Calculations on CaO2 (Cmce) (temperature: 600, bands: hse06, doping: 21) with Boltzmann transport at a constant relaxation time (r²SCAN's bands fitted to HSE06's, with spin-orbit coupling) yield a thermopower at 600 K for electron doping of 10²¹ cm⁻³ within the constant scattering time approximation of -168 μV/K, an inertial (conductivity) effective mass at 10²¹ electrons/cm³ and 600 K of 1.82 m_e, a Nv*K* (n-type, n = 10²¹ cm⁻³, T = 600 K) of 2.8, a power factor S²σ at optimal electron doping at 600 K for a relaxation time of 10 fs of 43.7 μW/(cm K²), an n-type PF_max (best axis, 600 K, τ = 10 fs) of 55.9 μW/(cm K²) and an n-type PF_best/PF_worst at 600 K and the optimal doping for the best axis of 2.1.
With a constant relaxation time in r²SCAN with spin-orbit coupling, we obtain for Li3ScTi4Co2Ni3Ge5 (C2, No. 5) (temperature: 600, doping: 21) a thermopower at 600 K for electron doping of 10²¹ cm⁻³ within the constant scattering time approximation of -149 μV/K and a thermopower at 600 K for hole doping of 10²¹ cm⁻³ within the constant scattering time approximation of 234 μV/K.
With Boltzmann transport at a constant relaxation time (r²SCAN's bands fitted to HSE06's, with spin-orbit coupling), we obtain for P2Se3 (diphosphorus triselenide) (P21/c, No. 14) (temperature: 600, bands: hse06, doping: 21) a thermopower at 600 K for electron doping of 10²¹ cm⁻³ within the constant scattering time approximation of -118 μV/K, an inertial (conductivity) effective mass at 10²¹ electrons/cm³ and 600 K of 1.93 m_e, a Nv*K* (n-type, n = 10²¹ cm⁻³, T = 600 K) of 1.2, a power factor S²σ at optimal electron doping at 600 K for a relaxation time of 10 fs of 23.1 μW/(cm K²), an n-type PF_max (best axis, 600 K, τ = 10 fs) of 23.9 μW/(cm K²) and an n-type PF_best/PF_worst at 600 K and the optimal doping for the best axis of 1.1.
With Boltzmann transport at a constant relaxation time (r²SCAN's bands fitted to HSE06's, without spin-orbit coupling), we obtain for Cs3RbAuCl3 (Pm-3m) (temperature: 600, bands: hse06, doping: 21) a thermopower at 600 K for electron doping of 10²¹ cm⁻³ within the constant scattering time approximation of -142 μV/K, an inertial (conductivity) effective mass at 10²¹ electrons/cm³ and 600 K of 0.78 m_e, a Nv*K* (n-type, n = 10²¹ cm⁻³, T = 600 K) of 6.9, a power factor S²σ at optimal electron doping at 600 K for a relaxation time of 10 fs of 73.2 μW/(cm K²), an n-type PF_max (best axis, 600 K, τ = 10 fs) of 73.2 μW/(cm K²) and an n-type PF_best/PF_worst at 600 K and the optimal doping for the best axis of 1.0.